Calculated properties

When hexagonal diamond Si [P63/mmc] (+3% biaxial strain in the (10-10) plane) is calculated with QSGW, the theoretical minimum direct energy gap is 1.686 eV. In the lab, unstrained Si (phase not stated) shows a smallest direct gap of 3.4 eV (4.2 K, at the Γ point).
When magnesium aluminum oxide spinel (uniaxial strain ∥ [110]: +1.6%, transverse dimensions constant) is calculated with DFT (r2SCAN), the average nearest-neighbor distance is 1.924 Å, the min. Al–1NN distance is 1.919 Å and the longest Al bond length in the first coordination shell is 1.931 Å.
When KTaO3 (potassium tantalum oxide) [Pm-3m] is calculated with DFT (r2SCAN) (remark: doubtful: two programs disagree under PBEsol), the lowest zone-centre optic mode frequency (negative when imaginary) is -26.68 cm-1.
When plattnerite (lead(IV) oxide) ((110) in-plane biaxial strain of +1.5%) is calculated with B3LYP, the E_strain is 6.132 meV per atom and the average of the two in-plane principal stresses (tension taken as positive) is 4.580 GPa.
We ran r2SCAN+SOC on CdPbSSe [R3m] and found that its theoretical minimum direct energy gap is 1.318 eV.
When BaTaNbO6 [Cm] (uniaxial [001] strain of +0.75%) is calculated with DFT (r2SCAN), the lowest zone-centre optic mode frequency (negative when imaginary) is 82.39 cm-1, the ⟨ε∞⟩ is 3.764 and the long-wavelength index of refraction (isotropic average) is 1.940.
When Heusler YPd2Sn is calculated with r2SCAN+rVV10, the N(E) within ~0.2 eV of EF is 0.466 states/eV per atom and the mean Fermi speed is 5.464 10⁵ m/s.
When Fe5SiAs [P4/mmm] ((001) in-plane biaxial strain of -3%) is calculated with hybrid DFT (HSE06), the N(E) within ~0.2 eV of EF is 0.298 states/eV per atom, the electron spin polarization in an energy window around EF is -16.84 % and the largest local magnetic moment (spin contribution) is 2.778 Bohr magnetons.
We ran PET-MAD-S 1.6 (machine-learned potential) on Ag2CdZrS4 [I-42m] (ε_biax = -1.5% in the (100) plane, all other strains zero) and found that its lowest zone-centre optic mode frequency (negative when imaginary) is 31.58 cm-1.
We ran DFT (PBEsol) on MgS (magnesium sulphide) [I-4m2] (at the lattice parameters of MnS) and found that its frequency of the highest optical mode at Γ in the computed cell is 442.1 cm-1.
When ZrSn2 [Cmcm] is calculated with DFT-LDA, the volume is 22.1 Å^3/atom.
When GeGaSbSe [P3m1] is calculated with vdW-DF3-opt2, the volume is 27.0 Å^3/atom.
We ran SevenNet-0 (machine-learned potential) on MgLaNi2Sb2 [P-3m1] (remark: without LO-TO splitting) and found that its top zone-centre optical mode is 226 cm-1.
We ran DFT (PBEsol) on BaGa [R-3m] (uniaxial [11-20] strain of -1.5%) and found that its lowest zone-centre optic mode frequency (negative when imaginary) is 31.94 cm-1.
We ran MACE-MPA-0 (machine-learned potential) on La3As2S [P-3m1] and found that its shear modulus (VRH average) is 40.70 GPa, its VRH Young's modulus is 101.9 GPa, its elastic constant C11 is 121.8 GPa, its elastic constant C12 is 39.24 GPa, its elastic constant C13 is 48.28 GPa and its elastic constant C33 is 102.1 GPa.
When AlGaP2 [P-4m2] (2 + 2 superlattice) is calculated with DFT (r2SCAN), the density ρ is 3.227 g/cm³, the average nearest-neighbor distance is 2.366 Å, the a is 3.866 Å, the c is 10.93 Å, the average nearest-neighbor distance around Ga (CN = 4) is 2.365 Å and the average nearest-neighbor distance around Al (CN = 4) is 2.369 Å.
We ran DFT (r2SCAN) on NaYIn2Cl6 [R3] (remark: doubtful) and found that its orientationally averaged effective hole mass (harmonic average) is 2.088 m_e.
We ran DFT-LDA on SiS (silicon(II) sulfide) [Cmc2_1] ((010) in-plane biaxial strain of +2%) (remark: doubtful: the cell's symmetry or starting geometry may have kept it from a lower structure) and found that its volume is 21.1 Å^3/atom.
When Ca6ZrSe8 [Fm-3m] is calculated with HISS, the theoretical bandgap energy is 2.95 eV.
When Tl3NbS4 [I-43m] is calculated with DD-r2SCANH+SOC, the theoretical bandgap energy is 3.03 eV. When it is measured, the band gap is 2.58 eV.
When Cs2La2ZnCdSe6 [Amm2] is calculated with ωB97X, the theoretical minimum direct energy gap is 7.613 eV.
When Al3GaS2Se4 [Cm] is calculated with DFT (r2SCAN), the average nearest-neighbor distance around Al (CN = 4) is 2.378 Å.
When HfCoGa5 [P4/mmm] is calculated with hybrid DFT (HSE06), the theoretical bandgap energy is 0.00 eV.
When In3GaSe2S2 [Cm] is calculated with r2SCAN+rVV10, the electron effective mass m* is 0.28 m_e.